{"compound": "amorphous InGaZnO4", "system": "O atom (bonded to 3 In and 1 Zn at 2.13 to 2.18 Å), defect-free, quenched sample 1", "method": "LAK on r2SCAN geometries", "remark": "such values missed their lab check; a learned potential made the glass", "¹⁷O QCC (C_Q) [MHz]": 2.31}